Simulation summary

A surface Al atom (bonded to 3 N, and to C and Zn of the adsorbate; 1.7 Å below the adsorbate-free surface's top heavy atom; one of 2 alike) beside intact adsorbed ZnEt2 on AlN(0001) with 3/4 ML of F (1 ML = one per top-layer Al atom) (adsorption density 1.00 nm⁻²) was studied in HSE06 ΔSCF on r2SCAN+rVV10 geometries (remark: its lab check passed, but had no case like this; the slab has an unscreened polarization field; the slab's own field lowers the top's lines by roughly 0.55 eV against the substrate's; at best metastable, as a reacted form is lower; a bond of the surface opens), where its EB(Al 2p3/2) − EB(substrate Al 2p3/2) equals 0.15 eV.
Within r2SCAN ΔSCF on r2SCAN+rVV10 geometries, a surface Al atom (bonded to 3 O, and to Cl of the adsorbate; 0.4 Å above the adsorbate-free surface's top heavy atom) beside the adsorbed product of the step BCl3 → BCl2* + Cl* on Al2O3(0001) (α phase, clean surface) (adsorption density 0.73 nm⁻²) (remark: its lab check passed, but had no case like this; the product may have lower forms) is found to have an EB(Al 2p3/2) − EB(substrate Al 2p3/2) of 1.31 eV, an Al 2p3/2 XPS shift due to initial-state effects, measured from the substrate's own peak of 0.99 eV and a final-state contribution to the Al 2p3/2 core-level shift relative to the substrate peak of 0.32 eV.